Calculated properties

| Formula | Symmetry | Case | Theory | Median free path (heat carriers) [nm] | Median speed (heat carriers) [km/s] | Median lifetime (heat carriers) [ps] |
|---|---|---|---|---|---|---|
| ScAgSi2O6 | #15 | evaluated at temperature T = 600 K | DFT-r2SCAN | 1.2 | 2.3 | 0.51 |
| FeSrP2O7 | #14 | evaluated at temperature T = 300 K | r2SCAN+U | 21 | 2.8 | 6.6 |
| lanthanum oxytelluride (La2O2Te) | #194 | evaluated at temperature T = 300 K | DFT-r2SCAN | 39 | 2.3 | 15 |
| Gd2NBr3 | P-1 | at 300 K | r2SCAN+rVV10 | 12 | 1.9 | 6.4 |
| painite (CaAl9ZrO18B) | - | evaluated at temperature T = 300 K | DFT-r2SCAN | 29 | 4.6 | 6.2 |
| CoCaN | #131 | evaluated at temperature T = 300 K | DFT-r2SCAN | 26 | 3.8 | 7.3 |
| BaGa2GeS6 | P1 | at 300 K | DFT-r2SCAN | 18 | 1.9 | 7.2 |
| reidite (ZrSiO4) | I41/a | at 300 K | DFT-r2SCAN | 53 | 4.4 | 10 |
| VZnSiO5 | #2 | evaluated at temperature T = 600 K | r2SCAN+U | 4.1 | 3.3 | 1.6 |
| LiSr3Be3(BO3)3F4 | R3m | at 300 K | DFT-r2SCAN | 8.3 | 2.7 | 2.9 |
| HfPtBa2O6 | #225 | evaluated at temperature T = 300 K | DFT-r2SCAN | 28 | 2.8 | 12 |
| CsCoCl3 | P63/mmc | at 300 K | r2SCAN+U+rVV10 | 8.6 | 2.1 | 4.3 |
| PdCoMgO4 | #74 | evaluated at temperature T = 300 K | r2SCAN+U | 140 | 3.4 | 34 |
| Ba3Sc2TeO9 | P63mc | at 600 K | DFT-r2SCAN | 3.6 | 2.8 | 1.7 |
| clinosafflorite (cobalt diarsenide) | - | evaluated at temperature T = 600 K | DFT-r2SCAN | 31 | 3.0 | 9.6 |
| cobalt antimonate (CoSb2O6) | #162 | evaluated at temperature T = 300 K | r2SCAN+U | 47 | 3.2 | 13 |